HSE12s predicts that the (001) surface of Sr3Cu2Ge3 in Cmcm (7.9 Å film) (remark: doubtful: it includes the strain energy of another functional's geometry) has a surface energy γ of 1.06 J m-2.
HSE12s gives the (10-11) Pd4 W1 surface in R-3m (film thickness 7.1 Å) (remark: doubtful: it includes the strain energy of another functional's geometry) a surface energy γ of 1.85 J m-2.
HSE06 predicts that the (110) K2 Ni1 O2 surface in I4/mmm (film thickness 8.3 Å) has a surface energy γ of 0.19 J m-2.
r2SCAN predicts that the (001) surface of Nb2NiGe2 in C2/m (8.2 Å film) has a surface energy γ of 1.90 J m-2.